Simulation summary

Compound  Space group  Functional  Result
Cu6CrO8  C2/m  r2SCAN+U  calculated density 6.14 g/cm3; formation energy with respect to competing phases 103 meV/atom; N(EF) 0.24 per eV per atom
RbSrBr3  Imma  r2SCAN+rVV10  calculated density 3.54 g/cm3; formation energy with respect to competing phases 45 meV/atom; cohesive energy (E_coh) 3.67 eV per atom